First-principles data

PBEsol predicts that Hf₂ScN (hafnium scandium nitride) [No. 194] ([112̄0] axis strained uniaxially by +2.4%) has an atomic volume of 17 Å^3/atom. EAM (force field) predicts that intermetallic FePtNi₂ [No. 123] (remark: without LO-TO splitting) has a highest phonon wavenumber at q = 0 (without LO–TO splitting) of 281 cm-1. HSE06 gives intermetallic Mo₄Ru₃Al [No. 123] an atomic volume of 14 Å^3/atom. HSE06 gives MgHg2Se2Te [Imm2] a theoretical energy band gap of 0.8 eV. PBEsol gives GaAl4AsSb4 [R3m] (+3% biaxial strain in the (0001) plane) a lattice strain Δd/d_0 of the (0001) planes of -1.655 %. r²SCAN+rVV10 predicts that TiNbGaC [P-3m1] has an atomic volume of 14 Å^3/atom. TASK predicts that ScAl₄As₅ (scandium aluminum arsenide) [No. 82] (in the GaAl₄As₅ lattice) has a theoretical energy band gap of 2.6 eV. r²SCAN predicts that intermetallic ZrPd₃Au₂ [No. 65] (biaxial ε_∥ = -2%, (001) plane) (remark: without LO-TO splitting) has a highest phonon wavenumber at q = 0 (without LO–TO splitting) of 205 cm-1.